{"formula": "CdI2-type rhodium ditelluride", "xc": "r2SCAN meta-GGA", "Fermi velocity (RMS average) [10⁵ m/s]": 7.32, "unscreened plasma frequency along a [eV]": 5.96, "plasma frequency along the b axis [eV]": 5.96, "unscreened plasma frequency along c [eV]": 4.57}
{"formula": "Ta2NiRh5", "sg": "Pbam", "xc": "revTPSS", "cell volume per atom [Å³/atom]": 14}
{"formula": "Cu₁₁Ta₆O₂₆", "sg": "P-1", "xc": "r2SCAN+U", "Λ_50 (r2SCAN+U phonon BTE, 300 K) [nm]": 37.0, "Γ_4ph/Γ_total of heat-carrying phonons at 300 K (r2SCAN+U, BTE) [%]": 5.0}
{"formula": "BaLaCuS₃(100) surface", "sg": "Pnma", "xc": "r2SCAN meta-GGA", "surface energy [J m-2]": 0.6}